Crystal	System	Functional	Remark	Separation between the iron atom and each of its 4 nearest arsenic atoms [Å]	k_stretch(Fe–As) for the 4 nearest As atoms [eV/Å²]
zinc-blende gallium(III) arsenide	Fe at the Ga position, neutral defect with 5 unpaired electrons	DFT-PBEsol	its small supercell probably lowers the symmetry	2.38	5.8